DFT-PBEsol gives a neutral Sb-on-Al antisite in InAlSb2 (space group P-4m2) (32-atom cell, from the pure elements) a formation energy of 1.60 eV.
DFT (LDA) predicts that neutral Cu in an interstitial position in monoclinic HfSn₂Se₆ (space group C2/m) (27-atom cell, from the pure elements) (remark: doubtful: it includes the strain energy of another functional's geometry) has a formation energy of -0.37 eV.
revTPSS gives a neutral Li-on-Na antisite defect in hexagonal Na₂LiSbO₄ (space group P-6m2) (under -1% of biaxial strain in the (0001) plane (on the ordered crystal's own axes), 32-atom cell, from the pure elements) (remark: doubtful: it includes the strain energy of another functional's geometry) a formation energy of -0.34 eV.
DFT-PBE predicts that a neutral missing Se atom (next to 4 Cd) in trigonal Cd₄Zn₂S₃Se₃ (space group P3m1) (36-atom cell, from the pure elements) (remark: doubtful: it includes the strain energy of another functional's geometry) has a formation energy of 1.51 eV.
DFT-PBEsol gives a neutral missing P atom (next to 1 P) in monoclinic WMoP₃As (space group Cm) (36-atom cell, from the pure elements) a formation energy of 3.39 eV.
r2SCAN+D3(BJ)-ATM predicts that a neutral S self-interstitial in orthorhombic Mo₂SBr₂ (space group Cmcm) (30-atom cell, from the pure elements) has a formation energy of 1.06 eV.
MACE-MPA-0+D3(BJ) (machine-learned potential) predicts that a neutral missing N atom in rhombohedral zirconium nitride chloride (space group R-3m) (24-atom cell, from the pure elements) has a formation energy of 3.70 eV.
GFN1-xTB (tight binding) predicts that a neutral vacancy (14-fold site) in omega-titanium (36-atom cell, from the pure elements) has a formation energy of 0.75 eV.